Simulation summary

AgLaOSe (P4/nmm), -2% uniaxial strain along [001] / vdW-DF2 (remark: doubtful: the cell isn't fully relaxed) / lowest zone-centre optic mode frequency (negative when imaginary): 16.43 cm-1
Cs2SrCd2S4 (C2/m) / SevenNet-l3i5 (machine-learned potential) / lowest zone-centre optic mode frequency (negative when imaginary): 37.75 cm-1